Q: What does r2SCAN meta-GGA give for tetragonal Zr2CdAl in P4/mmm?
A: The atomic volume is 20 Å^3/atom.

Task: estimate the G0W0 with spin-orbit coupling result for monoclinic Ag8Cd4SnSi3Te8Se8 in C2.
Answer: calculated E_gap 1.1 eV

Q: What does r2SCAN meta-GGA give for rhombohedral CdUO4?
A: The compression modulus is 170 GPa.

Task: estimate the QSGW result for Ca2Ni3O8 in C2/m.
Answer: calculated E_gap 2.8 eV

Task: estimate the r2SCAN, for its lowest face result for rhombohedral Ta2VC2 in R-3m.
Answer: surface energy 2.12 J m-2 and workfunction ϕ 4.29 eV

Task: estimate the r2SCAN+rVV10 result for orthorhombic MgCd2Se3 in Imm2.
Answer: hydrogenic donor binding energy 29.7 meV, orbit radius of a donor electron in the hydrogenic model 28.4 Å and ε_static (point-charge screening) 8.5

Q: What does r2SCAN+rVV10 give for monoclinic AgInSeS in Cc?
A: The compression modulus is 52 GPa.

Task: estimate the the study of a defect (r2SCAN+rVV10, along one configuration coordinate) result for a Ge-on-N substitution (Ge_N) in triclinic MgC20N2F28 in P-1.
Answer: full width at half maximum of the defect emission at 300 K 0.50 eV and HR factor of the defect 12.2